DFT results

Q: What does vdW-DF3-opt2 give for orthorhombic ordered Hf<sub>0.5</sub>Zr<sub>0.5</sub>VSn in Cmcm?
A: The mean density of states in a window of roughly ±0.4 eV centred on E<sub>F</sub> is 0.739 states/eV per atom.

Q: What does r²SCAN-L give for MgAgSb in F-43m?
A: The mean density of states in a window of roughly ±0.4 eV centred on E<sub>F</sub> is 0.138 states/eV per atom.

Q: What does r²SCAN+SOC give for trigonal NbV<sub>2</sub>Zr<sub>3</sub>N<sub>6</sub> in P3m1?
A: The mean density of states in a window of roughly ±0.4 eV centred on E<sub>F</sub> is 0.576 states/eV per atom.

Q: What does r²SCAN+D3(BJ) give for monoclinic Zr<sub>2</sub>VSe<sub>5</sub>S in Cm?
A: The mean density of states in a window of roughly ±0.4 eV centred on E<sub>F</sub> is 0.371 states/eV per atom, the spin polarisation of the electronic states near the Fermi level is 71.96 %, the highest Γ-point phonon frequency of the simulation cell is 308.6 cm^-1, the largest atomic spin magnetic moment is 1.395 μ_B and the alloy formation enthalpy from the P-31m parent compounds VZr<sub>2</sub>S<sub>6</sub> and VZr<sub>2</sub>Se<sub>6</sub> is 0.363 meV/atom.

Q: What does DFT (PBEsol) give for rhombohedral Co<sub>3</sub>CrTa<sub>2</sub> in R-3m?
A: The mean density of states in a window of roughly ±0.4 eV centred on E<sub>F</sub> is 1.261 states/eV per atom, the modulus of rigidity (Hill average) is 136.8 GPa, the Hill-averaged Young's modulus is 351.5 GPa, the elastic stiffness c11 is 475.6 GPa, the elastic stiffness c12 is 162.0 GPa and the elastic stiffness c13 is 172.2 GPa.

Q: What does vdW-DF-cx give for CoTe2 in Pa-3?
A: The mean density of states in a window of roughly ±0.4 eV centred on E<sub>F</sub> is 0.713 states/eV per atom.

Task: estimate the HSE06 hybrid DFT result for L12 Co<sub>3</sub>Nb.
Answer: mean density of states in a window of roughly ±0.4 eV centred on E<sub>F</sub> 0.414 states/eV per atom

Q: What does r²SCAN+SOC give for orthorhombic CuPtTi<sub>4</sub> in Cmmm?
A: The mean density of states in a window of roughly ±0.4 eV centred on E<sub>F</sub> is 0.754 states/eV per atom.